Task: estimate the PET-MAD-S 1.6 (machine-learned potential) result for tetragonal YCuZnAl2 (I4mm, no. 107).
Answer: volume 17.7 Å³ per atom